non-crystalline In–Ga–Zn oxide with [In]:[Ga]:[Zn] = 3:1:1, O atom (bonded to 2 In and 2 Zn at 1.97 to 2.14 Å), quenched, defect-free, sample ID 6
functional: DFT-r2SCAN
remark: such values missed their lab check; a learned potential made the glass
quadrupole coupling C_Q of ¹⁷O: 3.17 MHz
field-gradient asymmetry η: 0.16

non-crystalline In–Ga–Zn oxide with [In]:[Ga]:[Zn] = 1:4:1, O atom (bonded to 3 Ga; 2.42 Å from the defect) at interstitial H (charge -1; as a hydroxyl; nearest metals Ga at 2.4 Å, In at 2.4 Å, Ga at 2.5 Å, Zn at 2.6 Å and Ga at 2.7 Å)
functional: LAK on r2SCAN geometries
remark: such values missed their lab check; a learned potential made the glass; metals trap two of the electrons, and in HSE06 such forms are almost never as stable as charge +1
quadrupole coupling C_Q of ¹⁷O: 4.88 MHz